First-principles data

Q: What does DFT-r2SCAN give for a substitutional Cu impurity at the Al site in YAl3N4 in Cm (an ordered alloy, on the 2a site with 4 N neighbours at a mean 1.96 Å)?
A: The nearest-neighbour Cu–N distance, charge state -2 is 1.96 Å and the distance of the Cu atom from the lattice site, charge -2 is 0.53 Å.

Q: What does DD-RSH-CAM give for a substitutional Cu impurity at the In site in InN (indium(III) nitride)?
A: The nearest-neighbour Cu–N distance, charge state +2 is 1.88 Å, the distance of the Cu atom from the lattice site, charge +2 is 0.82 Å, the nearest-neighbour Cu–N distance, charge state 0 is 1.97 Å and the distance of the Cu atom from the lattice site, charge 0 is 0.42 Å.

Q: What does DFT-r2SCAN give for Cu on Ta's site in Ta3N5 in Cmcm (on the 8f site with 6 N neighbours at a mean 2.09 Å)?
A: The nearest-neighbour Cu–N distance, charge state -4 is 1.90 Å and the distance of the Cu atom from the lattice site, charge -4 is 0.22 Å.

Task: estimate the DFT-HSE06 result for a substitutional Cu impurity at the B site in hexagonal boron nitride.
Answer: nearest-neighbour Cu–N distance, charge state +1 1.84 Å, distance of the Cu atom from the lattice site, charge +1 1.12 Å, nearest-neighbour Cu–N distance, charge state 0 1.82 Å, distance of the Cu atom from the lattice site, charge 0 1.03 Å, nearest-neighbour Cu–N distance, charge state -1 1.82 Å and distance of the Cu atom from the lattice site, charge -1 1.09 Å